Simulation summary

crystal & case & method & remark & result \\
\hline
gaseous Ru(NH3) & name: ammineruthenium & CCSD(T)//ωB97X-D3(BJ) & not checked against measurements; a ground state's spin is unsure & vertical ionisation energy (VIE) 5.80 eV; adiabatic ionisation energy 5.67 eV; EA (vertical) 0.58 eV; adiabatic electron affinity (optimised anion fragmented but still loosely held together) 0.84 eV \\
amorphous Si$_{46}$N$_{32}$C$_{26}$H$_{28}$ (SiCN:H, [H] = 21 at.%) & one Ne atom & transition-state theory on r2SCAN on r2SCAN+rVV10 geometries & not checked against measurements; the glass is a bond-switching model; uncertain by an order of magnitude or more; a real film may be far more permeable; in some cells the top is approximate, as no saddle converged & median log10 gas permeability over 5 cells (mol·m⁻¹·s⁻¹·Pa⁻¹, dilute limit, 25 °C) -32.8; median log10 gas permeability over 5 cells (mol·m⁻¹·s⁻¹·Pa⁻¹, dilute limit, 200 °C) -25.8; median log10 gas permeability over 5 cells (mol·m⁻¹·s⁻¹·Pa⁻¹, dilute limit, 400 °C) -22.3 \\